Simulation summary

GFN1-xTB (tight binding) predicts that In3Ga2N5 in R3m, No. 160 has an elastic constant C44 of 33.67 GPa, a VRH Poisson's ratio of 0.311 and an empirical Vickers hardness estimate of 5.496 GPa.
SCAN+rVV10 gives Ca2BiF in P4/nmm, No. 129 a calculated band-gap energy of 1.04 eV.
DFT (r2SCAN) gives a neutral Al vacancy (site 2 of 3) in Al5P2Sb3 in I-4m2 (50-atom cell) a total spin magnetic moment of the cell of 1 μB and a largest local magnetic moment (spin contribution) of 0.089 μB.
DFT (r2SCAN) gives Ir8Cu(110) in I4/mmm, No. 139 (11.4 Å thick film) a work function φ of 5.64 eV.